Computed values

methylated a-SiO₂ slab modeling SiOCH, bearing 2.8 Si-CH₃ groups and 1.4 OH groups per nm², reaction Mo(CO)6 → Mo(CO)5* + CO, supercell area 1.45 nm², p_gas = 10 Pa
functional: transition-state theory on r2SCAN+rVV10
remark: this method missed its lab check on sticking probabilities; one patch of a glass that a learned potential made; the slab may have a lower form
Arrhenius activation energy of the reaction from the adsorbed state at 250 °C: 1.37 eV
log10(A / s⁻¹) for the reaction from the adsorbed state at 250 °C: 13.6
log10 of the first-order rate constant for reaction of the adsorbed species, in s⁻¹, at 250 °C: 0.4
log10 of the rate constant of the reverse reaction in s⁻¹ at 250 °C: 9.9
log10 of the reaction probability per surface collision at 250 °C: -11.7

a-Si₃N₄ surface bearing 4.3 NH₂ groups and 4.3 NH groups per nm², reaction [C2H3O2]* + WCl5 → Cl* + [C2H3O2]WCl4 at a full inhibitor layer of acetic acid (bound by AcOH + NH2* → C2H3O2* + NH3; 4.3 per nm²), supercell area 1.16 nm², p_gas = 10 Pa
functional: transition-state theory on HSE06-D3(BJ)//r2SCAN+rVV10
remark: not checked against measurements; its edge-sharing tetrahedra may be unusually reactive; one patch of a glass that a learned potential made; the slab has a lower form; with estimated vibrations
Arrhenius activation energy of the reaction from the adsorbed state at 400 °C: 1.33 eV
log10 of the first-order rate constant for reaction of the adsorbed species, in s⁻¹, at 400 °C: 3.2
log10 of the reaction probability per surface collision at 400 °C: -7.1

bare W(110), reaction [C3H7O]* + Mo(CO)6 → [C3H7O]Mo(CO)5* + CO at a full inhibitor layer of isopropanol (bound by iPrOH → C3H7O* + ½ H2; 4.0 per nm²), less one molecule per cell,, 1.48 nm² cell, gas at 10 Pa
functional: transition-state theory on r2SCAN+rVV10
remark: not checked against measurements; from a constrained structure, not a true saddle; the top may be a constrained point on the way into the layer; with estimated vibrations
Arrhenius activation energy of the reaction from the adsorbed state at 250 °C: 0.78 eV
log10(A / s⁻¹) for the reaction from the adsorbed state at 250 °C: 13.5
log10 of the first-order rate constant for reaction of the adsorbed species, in s⁻¹, at 250 °C: 6.0
log10 of the reaction probability per surface collision at 250 °C: -9.0

bare Ru(0001) surface, reaction Ru(dmbd)(CO)3 → Ru(dmbd)(CO)2* + CO* (Ru(dmbd)(CO)3 = tricarbonyl(2,3-dimethylbutadiene)ruthenium) at a full inhibitor layer of butylphosphonic acid (bound by BuPO3H2 → PC4H10O3* + ½ H2; 5.7 per nm²), supercell area 1.57 nm², p_gas = 10 Pa
functional: transition-state theory on r2SCAN+rVV10
remark: not checked against measurements; a surface atom is drawn up, over an unknown barrier; from a constrained structure, not a true saddle; includes a rearrangement of the surface; other bonds change too; the reference layer relaxed to a lower form; the top may be a constrained point on the way into the layer; with estimated vibrations
Arrhenius activation energy of the reaction from the adsorbed state at 250 °C: 6.31 eV
log10(A / s⁻¹) for the reaction from the adsorbed state at 250 °C: 11.7
log10 of the first-order rate constant for reaction of the adsorbed species, in s⁻¹, at 250 °C: -49.1
log10 of the reaction probability per surface collision at 250 °C: -62.8